compound, space group, functional, largest lasting magnetic moment of any d shell in the paramagnetic regime [Bohr magnetons], instantaneous d-shell moment (maximum over sites) [Bohr magnetons]
tetragonal BrCl5K2Mn, I4mm, PBEsol+DMFT, 3.270, 3.479